First-principles data

Within AFQMC on cohesion (against r²SCAN), rock-salt BaO is found to have an AFQMC correction to E$_{coh}$ of -0.09 eV atom⁻¹.
Within AFQMC on cohesion (against r²SCAN), Al$_2$ZrO$_5$ [Cmcm, no. 63] is found to have an AFQMC correction to E$_{coh}$ of 0.01 eV atom⁻¹.